| Formula | System | Theory | Remark | Log10 of the rate constant of crossing the barrier in s⁻¹ (from the adsorbed state, 25 °C) | Log10 of the rate constant of crossing the barrier in s⁻¹ (from the adsorbed state, 250 °C) | Log10 of the rate constant of crossing the barrier in s⁻¹ (from the adsorbed state, 600 °C) |
|---|---|---|---|---|---|---|
| amorphous SiO2 with 4.1 F per nm² | etch step (*O)3SiF + HF(g) + H2O(g) → (*O)2SiF2 + *OH + H2O(g) (HF breaking the Si-O back bond, with H2O as the proton's relay), at the Si that starts bonded to F at 1.56, O at 1.61, O at 1.62 and O at 1.64 Å, whose 1.64 Å bond breaks, 1.45 nm² cell | transition-state theory on HSE06-D3(BJ)//r2SCAN+rVV10 with a CCSD(T) cluster correction | r2SCAN+rVV10 missed its lab check on barriers; one patch of a glass that a learned potential made; one site of one small amorphous model; the surface is metastable, as it has a lower form | -5.1 | 1.9 | 5.6 |